crystal	symmetry	method	remark	formation energy [eV/atom]
tetragonal Sc₂LaCu	P4mm	DFT-LDA	doubtful	-0.02